First-principles data

Calculations on Ca₂RhIr₃ (space group R3̄m, no. 166) with r²SCAN yield an electronic DOS at the Fermi energy of 0.72 per eV per atom.

With r2SCAN+U, we obtain for CaMnF4 (space group C2/c) an absolute value of eQV_zz/h at the manganese nucleus of 23.7 MHz and a highest ν_NQR(Mn) of 6.68 MHz.

With r2SCAN shifted to the HSE06 gap, we obtain for Li₃Sc₂NpSe₆ (space group C2/m, no. 12) a calculated absorption onset energy minus bandgap of 0.18 eV, a direct absorption onset at α = 10 μm⁻¹ of 2.13 eV, a direct absorption coefficient at 589 nm of 9.2 per μm and an ideal solar cell efficiency η (thickness L = 0.5 μm, direct absorption) of 24.3 %.

With r²SCAN, we obtain for Hf₆VAs₂ (space group P6̄2m, no. 189) a calculated band gap Eg of 0.00 eV.